With r²SCAN+rVV10, we obtain for C16H14N4S2 (space group Pc) a hole mass (along b) of 2.1 m_e and a hole mass (at 7° from a) of 36 m_e.